{"compound": "trigonal Na2SrO2(11-20)", "space_group": "P-3m1, trigonal", "system": "7.5 Å thick film", "method": "r²SCAN", "computed minimum direct band gap [eV]": 2.326}
{"compound": "Mg2HfTiN4", "space_group": "P2/m", "system": "Nb substituting for Hf, 1 in 4", "method": "HSE06", "computed maximum bandgap in the neighbourhood of the Fermi energy [eV]": 1.286, "computed E_LUMO − E_HOMO [eV]": 0.000}
{"compound": "Co", "space_group": "Fm-3m", "system": "Sb substituting for Co, 1 in 27", "method": "PBEsol", "density of states within about 0.4 eV of the Fermi energy [states/eV per atom]": 1.121, "spin polarisation near the Fermi level [%]": -58.14, "cell spin magnetic moment [Bohr magnetons]": 40.1, "maximum atom-resolved spin moment [Bohr magnetons]": 1.689}
{"compound": "tetragonal TaB2(100)", "space_group": "I4_1/amd, tetragonal", "system": "9.5 Å thick film", "method": "r²SCAN", "density of states within about 0.2 eV of the Fermi energy [states/eV per atom]": 0.217}
{"compound": "tetragonal Sc3Ru2Au(101)", "space_group": "P4/mmm, tetragonal", "system": "12.3 Å thick film", "method": "HISS", "computed bandgap [eV]": 0.00}
{"compound": "monoclinic Mg4Zn4TeSSe6", "space_group": "Cm, monoclinic", "method": "PBE0-1/3", "remark": "doubtful: it includes the strain energy of another functional's geometry", "mixing energy relative to Mg2Zn2SSe3 and Mg2Zn2TeSe3 in the R3m structure [meV per atom]": -0.512}
{"compound": "monoclinic MgBe2Te3", "space_group": "Cc, monoclinic", "method": "mBEEF", "CBM effective mass [m0]": 0.39}
{"compound": "cubic AuCu(110)", "space_group": "Pm-3m, cubic", "system": "10.8 Å thick film", "method": "PBEsol", "work function Φ [eV]": 5.01}
{"compound": "TiNi2Si3", "space_group": "I4/mmm", "system": "(101) surface, 7.3 Å film", "method": "PBEsol", "density of states within about 0.2 eV of the Fermi energy [states/eV per atom]": 0.504}
{"compound": "rhombohedral KLi2As", "space_group": "R-3m, rhombohedral", "method": "HSE06", "computed maximum bandgap in the neighbourhood of the Fermi energy [eV]": 1.089, "computed E_LUMO − E_HOMO [eV]": 1.089}
{"compound": "trigonal Sc3RhCu2(10-10)", "space_group": "P-3m1, trigonal", "system": "3.9 Å thick film", "method": "r²SCAN", "average nearest-neighbor distance [Å]": 2.556, "geometric slab thickness excluding atomic radii [Å]": 2.962, "shortest interatomic distance d_min [Å]": 2.418}
{"compound": "trigonal WMoS3Se", "space_group": "P-3m1, trigonal", "system": "substitutional P on the Se site, site fraction 1/6", "method": "r²SCAN+D3(BJ)-ATM", "remark": "doubtful", "cell spin magnetic moment [Bohr magnetons]": 0.245, "maximum atom-resolved spin moment [Bohr magnetons]": 0.046}